First-principles data

| Formula | Space group | Case | Functional | Result | observed |
|---|---|---|---|---|---|
| magnesium metasilicate | P21/c | - | GGA-PBEsol | calculated direct band gap 4.710 eV | MgSiO3 (enstatite, Pbca): band gap = 8.8 eV (300 K, normal-incidence specular reflectance) |
| Zr2S2SeTe | Cm | - | HSE | calculated direct band gap 0.545 eV | - |
| NaLi2Rh3O6 | R-3 | - | HSE | calculated direct band gap 3.376 eV; mh* (harmonic average over directions) 2.196 m_0 | - |
| K3Mg2F7 | I4/mmm | - | HSE | calculated direct band gap 9.210 eV; median photon energy hν for optical transitions 20.60 eV | - |
| titanite-type CaGe2O5 | C2/c | at 4 GPa | HSE | calculated direct band gap 4.881 eV; median photon energy hν for optical transitions 12.33 eV | - |
| C26H10N4S4 | P-1 | - | HSE06+D3(BJ) | calculated direct band gap 0.923 eV | - |
| CH8N4O4Se | P-1 | on the lattice of CH8N4O4S | PBEsol+D3(BJ) | calculated direct band gap 4.285 eV | - |
| Co2BiAsS2 | P21 | - | DD-RSH-CAM | calculated direct band gap 1.643 eV | - |
| Fr4AgBr3 | Cmmm | - | SCAN0 | calculated direct band gap 3.578 eV; median photon energy hν for optical transitions 9.178 eV | - |
| MgPb2SeTe2 | Immm | - | HSE | calculated direct band gap 1.353 eV; mh* (harmonic average over directions) 0.201 m_0 | - |
| In7P5As2 | I-4m2 | +1.5% biaxial strain in the (100) plane | SCAN+rVV10 | calculated direct band gap 0.344 eV | - |
| InB3N4 | Cm | - | GGA-PBEsol | calculated direct band gap 0.182 eV | - |